1. AlH2(N(CH3)3) adsorbed on Al-terminated D023-ZrAl3(110): rev-vdW-DF2 (remark: this method missed its lab check) ΔE<sub>f</sub> [Al(s), CH<sub>4</sub>(g), NH<sub>3</sub>(g), H<sub>2</sub>(g) reference] 1.06 eV
2. Sn on W's site beside an adatom of H in free-standing monolayer 2H-WSe2: r²SCAN+rVV10 (remark: the same atoms are lower as another defect; not checked against measurements) binding energy (neutral pair from neutral constituents, positive means attraction) 1.66 eV